[HSE06] K2HgGeSe4 (space group I-42m): calculated band gap = 2.37 eV
[HSE06] TiCu2Br6 (space group #12): calculated band gap = 1.75 eV
[HSE06] CaBaI3 (space group #36): calculated band gap = 1.12 eV
[r2SCAN] BaLi3F5 (space group #160): calculated band gap = 8.19 eV
[PBE] InRhLu (space group #62): calculated band gap = 0.00 eV
[r2SCAN] RbFeTi3O8 (space group Amm2): calculated band gap = 2.20 eV
[HSE06] Li2SiO3 (space group #15): calculated band gap = 7.38 eV
[HSE06] CaAl2O7B2 (space group #174): calculated band gap = 6.44 eV
[an optimally tuned hybrid with spin-orbit coupling] Cd3ZnS4 (space group P-43m): calculated band gap = 2.83 eV
[HSE06+D3] Mg2YSe2I3 (space group #12): calculated band gap = 1.87 eV
[r2SCAN] Re4SrP2 (space group #65): calculated band gap = 0.00 eV
[r2SCAN+rVV10] GaAcN (space group #12): calculated band gap = 0.00 eV
[r2SCAN+rVV10] Bi2PoO2 (space group I4/mmm): calculated band gap = 0.00 eV
[HSE06] NbSeBr3 (space group #13): calculated band gap = 1.76 eV
[HSE06 with spin-orbit coupling] Cd3Lu2S6 (space group #12): calculated band gap = 3.17 eV
[r2SCAN+U] CrNaK2F6 (space group #123): calculated band gap = 2.95 eV
[r2SCAN] Zn2RhLa (space group #166), spin-unpolarized: calculated band gap = 0.00 eV
[HSE06] LuNaS2 (space group #166): calculated band gap = 3.23 eV
[an optimally tuned hybrid] NaClO4·H2O (space group #15): calculated band gap = 10.92 eV
[HSE06] InAg3Tl2Te4 (space group #31): calculated band gap = 0.93 eV
[r2SCAN+rVV10] SrH3BO4 (space group #9): calculated band gap = 5.94 eV
[r2SCAN+rVV10] VAlI6 (space group #12): calculated band gap = 0.06 eV
[r2SCAN] Li3EuCu5 (space group R-3m): calculated band gap = 0.00 eV
[r2SCAN] Cu5Cs18O6Te6 (space group #2): calculated band gap = 0.28 eV
[PBE0] LaCO3F (space group #189): calculated band gap = 7.62 eV
[HSE06] Cs4Au2O (space group C2/m): calculated band gap = 1.69 eV
[HSE06] Sn2SrAs2 (space group #166): calculated band gap = 0.00 eV
[HSE06] LiTlSe2 (space group I-42d): calculated band gap = 1.64 eV
[r2SCAN] TaHf2LuO8 (space group #1): calculated band gap = 4.09 eV
[r2SCAN+rVV10] LaTeI (space group #14): calculated band gap = 1.85 eV
[HSE06] CsFrSe2 (space group #44): calculated band gap = 2.15 eV
[HSE06] Au4HgPbS4 (space group #5): calculated band gap = 1.44 eV